compound & space group & case & method & remark & result \\
\hline
Sc5Pd4Zn & P4/mmm & (101) surface, 9.6 Å film & LDA & - & work function 3.96 eV \\
YCu$_3$O$_4$ & Pm-3n, #223 & neutral interstitial oxygen, 32-atom supercell, referenced to the pure elements & r²SCAN & - & formation energy 1.30 eV \\
Ba$_3$Zn$_4$Ge$_2$ & C2/m, #12 & - & r²SCAN & - & lattice constant a 12.48 Å; lattice constant b 4.413 Å; lattice constant c 9.169 Å; density 5.423 g/cm³; mean distance to the nearest neighbour 2.860 Å; β of the conventional cell 96.84 ° \\
MgRh$_3$B & Pm-3m, #221 & neutral interstitial boron, supercell size: 35 atoms & r²SCAN & - & density of states within about 0.4 eV of the Fermi level 0.640 states/eV per atom \\
Nb$_2$GaC & R-3m, #166 & neutral niobium antisite on the gallium site, supercell size: 28 atoms & r²SCAN & - & mean outward shift of the defect site's first shell of neighbours -0.082 Å; largest shift of a host atom 0.175 Å \\
(110)-oriented RuPt surface & P4/mmm, #123 & t$_{film}$ = 9.5 Å & GGA-PBEsol & - & density of states within about 0.2 eV of the Fermi level 1.399 states/eV per atom \\
Mo$_2$Co$_3$Pt$_4$ & C2/m, #12 & - & GGA-PBEsol & - & bulk modulus 277 GPa \\
AuAgCuIn & P3m1, #156 & - & GGA-PBEsol & - & density of states within about 0.2 eV of the Fermi level 0.288 states/eV per atom; shear modulus (Hill average) 27.08 GPa; Young's modulus (Hill average) 75.14 GPa; elastic constant C11 132.0 GPa; elastic constant C12 97.37 GPa; elastic constant C13 93.19 GPa \\
(100)-oriented AgZn$_2$GaS$_4$ surface & I-42m, #121 & t$_{film}$ = 13.7 Å & r²SCAN & - & surface energy 0.79 J/m² \\
Ta$_2$Nb$_2$Se$_3$S$_3$ & Pm, #6 & - & LAK & doubtful: it includes the strain energy of another functional's geometry & energy of mixing from Nb4Se3S3 and Ta4Se3S3 in the Pm structure -9.061 meV/atom \\
MgV4S8 & F-43m & (001) surface, 14.6 Å film & r²SCAN & - & ionization energy 5.94 eV \\
Sr$_3$Pd$_3$Si & P-1, #2 & neutral palladium monovacancy (next to 2 Pd), supercell size: 28 atoms & r²SCAN & - & mean outward shift of the defect site's first shell of neighbours 0.078 Å; largest shift of a host atom 0.164 Å \\
Yb$_3$InC & Pm-3m, #221 & magnesium on the indium site, site fraction 1/8 & BEEF-vdW & - & substitution energy 0.79 eV \\
Rb2NaCuF6 & Fm-3m & Ag substituting for Cu, 1 in 4 & GGA-PBEsol & - & net spin moment of the cell 4 μB; largest spin moment on one atom 1.084 μB \\
(100)-oriented Pd$_8$SnAs$_2$ surface & P-1, #2 & t$_{film}$ = 4.5 Å & r²SCAN & - & work function 4.70 eV \\
LaIrAuAl$_5$ & Imm2, #44 & neutral gold monovacancy, supercell size: 32 atoms & OFR2 & - & density of states within about 0.4 eV of the Fermi level 0.370 states/eV per atom \\
InTeS & Cmcm & Sb substituting for Te, 1 in 12 & GGA-PBEsol & - & density of states within about 0.4 eV of the Fermi level 0.205 states/eV per atom \\
Ge$_7$S$_2$Te$_5$ & Cm, #8 & neutral sulfur antisite on the tellurium site (site 1 of 5), supercell size: 56 atoms & r²SCAN & - & theoretical widest gap near the Fermi level 0.614 eV; theoretical gap between filled and empty levels 0.614 eV \\
(11-20)-oriented Mg$_2$LaAs$_2$ surface & P-3m1, #164 & t$_{film}$ = 10.9 Å & GGA-PBEsol & - & work function 3.08 eV \\
PdSnTe4 & P2/m & neutral Te vacancy (6-fold site), 24-atom cell & GGA-PBEsol & - & density of states within about 0.4 eV of the Fermi level 0.507 states/eV per atom \\
Cu4Pd2AuSn & Amm2 & - & LDA & - & density of states within about 0.4 eV of the Fermi level 0.339 states/eV per atom \\
(001)-oriented BaTeS$_3$ surface & Pnma, #62 & t$_{film}$ = 22.0 Å & r²SCAN & - & surface energy 0.29 J/m² \\
SnGe$_4$Si & Cm, #8 & - & HSE12s & - & theoretical smallest direct gap 0.920 eV \\
K2PdS2 & Immm & - & r²SCAN+D3(BJ) & - & theoretical band gap 1.32 eV \\